First-principles data

bare Cu(111) surface, surface Cu atom (bonded to 9 Cu, and to C of the adsorbate; level with the adsorbate-free surface's top heavy atom) beside the adsorbed product of the step C5H5* → C5H4* + H* (earlier: Cp is adsorbed alone), surface coverage 1.14 nm⁻²; PBEsol ΔSCF on r2SCAN+rVV10 geometries (remark: its lab check passed, but had no case like this; the product may have lower forms); Cu 2p3/2 BE (vs. E$_F$, one-point calibration to experiment) 932.82 eV; Cu 2p3/2 BE shift from the substrate signal 0.01 eV